{"formula": "tetragonal AgNi2Ga", "sg": "No. 123", "xc": "TM", "remark": "doubtful", "avg. Fermi velocity v_F [10⁵ m/s]": 3.448}
{"formula": "cubic ScZrRuZn", "sg": "No. 216", "xc": "DFT-PBEsol", "remark": "doubtful", "avg. Fermi velocity v_F [10⁵ m/s]": 3.615}
{"formula": "tetragonal ZrGa2Si", "sg": "No. 123", "case": "on the lattice of ZrGa2Al", "xc": "DFT-PBEsol", "remark": "doubtful", "avg. Fermi velocity v_F [10⁵ m/s]": 6.124, "ρ_0 × λ (∥ c) [10⁻¹⁶ Ω m²]": 8.471}
{"formula": "tetragonal Sr2AgZn", "sg": "No. 123", "xc": "SG4", "remark": "doubtful", "avg. Fermi velocity v_F [10⁵ m/s]": 4.401}
{"formula": "trigonal PtZn2", "sg": "No. 164", "xc": "r2SCAN+rVV10+SOC", "remark": "doubtful", "avg. Fermi velocity v_F [10⁵ m/s]": 8.037}
{"formula": "tetragonal AuSn", "sg": "No. 139", "xc": "DFT-HSE06", "remark": "doubtful", "avg. Fermi velocity v_F [10⁵ m/s]": 12.14}
{"formula": "Sc2ZrZn", "sg": "P4/mmm", "xc": "r2SCAN+rVV10", "remark": "doubtful", "avg. Fermi velocity v_F [10⁵ m/s]": 2.426}
{"formula": "orthorhombic Ba3La", "sg": "No. 65", "xc": "DFT-HSE06", "remark": "doubtful", "avg. Fermi velocity v_F [10⁵ m/s]": 2.638}
{"formula": "tetragonal HgHf2Ti", "sg": "No. 123", "xc": "DFT-PBEsol", "avg. Fermi velocity v_F [10⁵ m/s]": 2.804, "Hill shear modulus [GPa]": 44.70, "Young's modulus E in the Hill approximation [GPa]": 119.2, "elastic stiffness c11 [GPa]": 187.7, "elastic stiffness c12 [GPa]": 57.22, "elastic stiffness c13 [GPa]": 110.0}
{"formula": "tetragonal ZnNbPt2", "sg": "No. 123", "xc": "DFT-PBEsol", "remark": "doubtful", "avg. Fermi velocity v_F [10⁵ m/s]": 6.146}
{"formula": "tetragonal Y2PdAg", "sg": "No. 123", "case": "+2% biaxial strain in the (110) plane, other dimensions held", "xc": "optPBE-vdW", "remark": "doubtful", "avg. Fermi velocity v_F [10⁵ m/s]": 4.524, "total energy per atom referenced to zero strain [meV atom⁻¹]": 9.006}
{"formula": "cubic Ba2SrNa", "sg": "No. 216", "case": "on the lattice of Ba2SrCa", "xc": "DFT-PBEsol", "remark": "doubtful", "avg. Fermi velocity v_F [10⁵ m/s]": 2.485}
{"formula": "tetragonal CaZn2In", "sg": "No. 123", "xc": "GAM", "remark": "doubtful", "avg. Fermi velocity v_F [10⁵ m/s]": 7.916}
{"formula": "hexagonal RhSn", "sg": "No. 194", "xc": "HISS", "remark": "doubtful", "avg. Fermi velocity v_F [10⁵ m/s]": 9.861}
{"formula": "trigonal CaLaZnCu", "sg": "No. 156", "xc": "DFT-PBEsol", "remark": "doubtful", "avg. Fermi velocity v_F [10⁵ m/s]": 2.400, "in-plane Drude plasma frequency [eV]": 2.081}
{"formula": "rhombohedral ordered YTe0.5S0.5", "sg": "No. 160", "xc": "r2SCAN+SOC", "avg. Fermi velocity v_F [10⁵ m/s]": 3.224}
{"formula": "NbGa", "sg": "Cmcm", "case": "-1.5% biaxial strain in the (010) plane", "xc": "TM", "avg. Fermi velocity v_F [10⁵ m/s]": 4.702, "total energy per atom referenced to zero strain [meV atom⁻¹]": 9.477, "average in-plane stress (σ_xx + σ_yy)/2 (tensile > 0) [GPa]": -5.953}
{"formula": "tetragonal ordered MgIn0.5Ga0.5", "sg": "No. 123", "xc": "DFT-r2SCAN", "remark": "doubtful", "avg. Fermi velocity v_F [10⁵ m/s]": 10.96}
{"formula": "tetragonal InSn", "sg": "No. 123", "xc": "SCAN", "remark": "doubtful", "avg. Fermi velocity v_F [10⁵ m/s]": 11.66}
{"formula": "monoclinic NbZn", "sg": "No. 11", "case": "on the lattice of MoZn", "xc": "DFT-HSE06", "remark": "doubtful", "avg. Fermi velocity v_F [10⁵ m/s]": 4.054}
{"formula": "ZrAuCuAl", "sg": "F-43m", "case": "on the lattice of ZrNiCuAl", "xc": "DFT-r2SCAN", "remark": "doubtful", "avg. Fermi velocity v_F [10⁵ m/s]": 7.000}
{"formula": "cubic PtAg3", "sg": "No. 221", "case": "at 2 GPa", "xc": "vdW-DF2", "avg. Fermi velocity v_F [10⁵ m/s]": 8.930}
{"formula": "tetragonal iridium monosilicide (IrSi)", "sg": "No. 129", "xc": "MS2", "remark": "doubtful", "avg. Fermi velocity v_F [10⁵ m/s]": 4.478}
{"formula": "SnP3", "sg": "Pmm2", "case": "on the lattice of SnAs3", "xc": "DFT (LDA)", "remark": "doubtful", "avg. Fermi velocity v_F [10⁵ m/s]": 5.014}